At the r2SCAN meta-GGA level, CaLu2O5Pb (P21/m) shows a formation energy per atom of -3.05 eV per atom.

At the DFT (PBE) level, La2Rh (Pnma) shows a formation energy per atom of -0.54 eV per atom.

According to r2SCAN meta-GGA, monazite-type calcium sulphate has a formation energy per atom of -2.36 eV per atom. Measurements on CaSO4 (orthorhombic, Cmcm) find a formation enthalpy of -1434.1 kJ/mol (298 K).

At the r2SCAN meta-GGA level, Ba2O8SrV2 (C2/m) shows a formation energy per atom of -3.02 eV per atom.

According to r2SCAN meta-GGA, MgSb2Zn2 (P-3m1) (nonmagnetic calculation) has a formation energy per atom of -0.19 eV per atom.

At the r2SCAN meta-GGA level, ThCH (C2/m) (nonmagnetic calculation) shows a formation energy per atom of -0.43 eV per atom.

At the DFT (PBE) level, Cu2LaO4 (I41/a) shows a formation energy per atom of -1.62 eV per atom.

According to DFT (PBE), HfO7Ta2 (Aem2) has a formation energy per atom of -2.88 eV per atom.

According to r2SCAN meta-GGA, Al5SiTiV (P4/mmm) has a formation energy per atom of -0.32 eV per atom.

At the r2SCAN meta-GGA level, MgPt2Sc (P4/mmm) shows a formation energy per atom of -1.10 eV per atom.

According to HSEsol, Br2ISc2 (C2/m) has a formation energy per atom of -1.48 eV per atom.

According to DFT (PBE), CaZrCoSi (P4/nmm) has a formation energy per atom of -0.57 eV per atom.

At the DFT (PBEsol) level, Ba2CdO6W (I4/m) shows a formation energy per atom of -2.47 eV per atom.

At the r2SCAN meta-GGA level, Al2CrO11V2 (P1) shows a formation energy per atom of -2.51 eV per atom.

At the DFT (PBE) level, Cl2Co2O5Sr3 (Immm) shows a formation energy per atom of -1.98 eV per atom.

At the DFT (PBE) level, F7HfPb (Pm) shows a formation energy per atom of -2.97 eV per atom.